DFT results

compound & symmetry & theory & average distance from the Pd site to its 12 nearest neighbors [Å] \\
\hline
MnCoPd2 & C2/m & PBEsol & 2.672 \\